formula & symmetry & method & remark & result \\
\hline
AgAu2Cu5 & Cmmm & EAM (force field) & - & polycrystalline shear wave velocity 1.376 km s⁻¹; Debye temperature (elastic) 192.7 K \\
Co1 I1 Te1 & Pmmn, orthorhombic & HSE06 & doubtful: it includes the strain energy of another functional's geometry & E_f -0.24 eV per atom \\